Simulation summary

[mBJ] VMgO3 [Cmcm], under biaxial strain of +2.4% in the (100) plane, other dimensions fixed: magnetization M = 0.20 μB per atom
[Stillinger-Weber (force field)] Hg2Zn3Te5 [I-4m2], -1.5% biaxial strain in the (001) plane: strain energy = 2.699 meV/atom, mean in-plane normal stress in the tension-positive convention = -0.923 GPa
[GGA-PBEsol] SnMn2ZnO6 [R3], magnetic ordering: ferromagnetic: atomic volume = 10.6 A^3/atom
[HSE] SrGeN2O8 [C2/m]: theoretical electronic band gap = 4.74 eV